Calculated properties

According to r2SCAN+rVV10, a free-standing HfO2 slab (parent phase: polar orthorhombic Pca21, orientation: (111), cation layers: 3) (polar axis: c, adsorbates: none) (remark: not checked against measurements) has an energy of the parent bulk crystal relative to the bulk monoclinic (P21/c) phase of 44.8 meV per cation and a vacuum level of the positively polarized surface relative to the negatively polarized surface of -1.19 eV.
According to r2SCAN+rVV10, a free-standing (001) film of 2 cation layers cut from polar orthorhombic (Pca21) ZrO2 (polar axis c, with 2 H2O taken up on each face per 27 Å² cell, faces named by its polarization as cut) (remark: not checked against measurements) has an energy of the parent bulk crystal relative to the bulk monoclinic (P21/c) phase of 34.8 meV per cation.